When monoclinic Rh5IrB4 in C2/m, monoclinic is calculated with r2SCAN meta-GGA, the mean Bader charge (Rh) is -0.12 e, the mean Bader charge (Ir) is -0.17 e and the mean Bader charge (B) is 0.20 e.

When Cu2HfTeSe2 in C2/m is calculated with r2SCAN meta-GGA, the mean Bader charge (Cu) is 0.27 e, the mean Bader charge (Hf) is 1.90 e, the mean Bader charge (Te) is -0.68 e and the mean Bader charge (Se) is -0.88 e.